Computed values

PET-OMat-S (machine-learned potential) predicts that a free-standing 2D crystal of ReTeSe has an average in-plane Young's modulus Y2D of 49.11 N/m.
LDA predicts that a free-standing 2D crystal of InBr has an average in-plane Young's modulus Y2D of 11.82 N/m.
PBE gives a free-standing 2D crystal of In2Sb2STe5 an average in-plane Young's modulus Y2D of 47.31 N/m.
SevenNet-0 (machine-learned potential) gives a sheet of BiInS3 an average in-plane Young's modulus Y2D of 46.83 N/m.
PET-OMAD-S (machine-learned potential) gives a free-standing 2D crystal of InTe an average in-plane Young's modulus Y2D of 40.27 N/m.
PET-OMAD-S (machine-learned potential) gives a free-standing 2D crystal of Ge2Sb2S5 an average in-plane Young's modulus Y2D of 96.35 N/m.
MACE-MPA-0 (machine-learned potential) predicts that a free-standing 2D crystal of WMoTe4 has an average in-plane Young's modulus Y2D of 70.30 N/m.
LDA predicts that a sheet of CdBr2 has an average in-plane Young's modulus Y2D of 28.36 N/m.
PBEsol+D3(BJ) gives a free-standing 2D crystal of P an average in-plane Young's modulus Y2D of 56.41 N/m.
LDA gives a sheet of MgCl2 an average in-plane Young's modulus Y2D of 39.25 N/m.
LDA predicts that a free-standing 2D crystal of GeSSe has an average in-plane Young's modulus Y2D of 54.95 N/m.
PBE predicts that a free-standing 2D crystal of SnS2 has an average in-plane Young's modulus Y2D of 65.19 N/m.
LDA gives a free-standing 2D crystal of Bi2SeTe2 an average in-plane Young's modulus Y2D of 58.77 N/m.
PET-MAD-S 1.6+D3(BJ) (machine-learned potential) gives a free-standing 2D crystal of WMoS4 an average in-plane Young's modulus Y2D of 132.4 N/m.
WC gives a free-standing 2D crystal of MoSSe an average in-plane Young's modulus Y2D of 119.2 N/m.
SevenNet-0 (machine-learned potential) predicts that a sheet of InS has an average in-plane Young's modulus Y2D of 48.62 N/m.
PET-OMat-S (machine-learned potential) gives a free-standing 2D crystal of FeTaSe4 an average in-plane Young's modulus Y2D of 62.55 N/m.
SevenNet-l3i5+D3(BJ) (machine-learned potential) gives a sheet of CdZnI4 an average in-plane Young's modulus Y2D of 20.50 N/m.
PET-OMat-S+D3(BJ) (machine-learned potential) predicts that a free-standing 2D crystal of ScSbTe3 has an average in-plane Young's modulus Y2D of 54.56 N/m.
PBE predicts that a free-standing 2D crystal of GeTe has an average in-plane Young's modulus Y2D of 37.61 N/m.
PET-OMat-S (machine-learned potential) predicts that a sheet of TiSSe has an average in-plane Young's modulus Y2D of 57.74 N/m.
MACE-MPA-0 (machine-learned potential) gives a free-standing 2D crystal of Sb2Te3 an average in-plane Young's modulus Y2D of 42.80 N/m.
PBE predicts that a free-standing 2D crystal of ZrNBr has an average in-plane Young's modulus Y2D of 129.8 N/m.
PBEsol gives a sheet of SbOBr an average in-plane Young's modulus Y2D of 96.38 N/m.
PW91 gives a sheet of SnO an average in-plane Young's modulus Y2D of 64.11 N/m.
PBE gives a sheet of Sb2OSe2 (remark: doubtful: the k-mesh, or the interpolation on it, may be too coarse) an average in-plane Young's modulus Y2D of 109.8 N/m.
WC gives a free-standing 2D crystal of GeSe an average in-plane Young's modulus Y2D of 46.57 N/m.
SevenNet-l3i5+D3(BJ) (machine-learned potential) gives a free-standing 2D crystal of CdZnF4 an average in-plane Young's modulus Y2D of 42.82 N/m.
PET-OMat-S (machine-learned potential) predicts that a free-standing 2D crystal of SnBiSbSe4 has an average in-plane Young's modulus Y2D of 60.50 N/m.
PBE predicts that a sheet of WSe2 has an average in-plane Young's modulus Y2D of 115.9 N/m.
SevenNet-l3i5 (machine-learned potential) gives a sheet of ZrSe2 an average in-plane Young's modulus Y2D of 50.17 N/m.
PBEsol predicts that a free-standing 2D crystal of SnGeS2Se2 has an average in-plane Young's modulus Y2D of 70.14 N/m.